First-principles data

SrAgCu2Sb2 [P-3m1], In_Sb center, 1 in every 8 substituted | PBEsol | density of states within about 0.4 eV of the Fermi level 0.356 states/eV per atom
VSnS2Se2 [P-3m1], Sb_Sn center, 1 in every 4 substituted | rVV10 | density of states within about 0.4 eV of the Fermi level 0.504 states/eV per atom | spin polarisation near the Fermi level 60.83 % | net spin moment of the cell 4.158 μB | largest spin moment on one atom 1.218 μB
(1 0 0) YCoRuGe2 surface [I-4m2], film 4.0 angstroms in thickness | PBEsol | mean distance to the nearest neighbour 2.459 Å | distance between the film's outermost nuclei 3.446 Å | shortest distance between two atoms 2.383 Å
RbHg2InTe4 [I222], V_Rb^0 center, cell size N_atoms = 32 | PBEsol | mean outward shift of the defect site's first shell of neighbours -0.026 Å | largest shift of a host atom 0.120 Å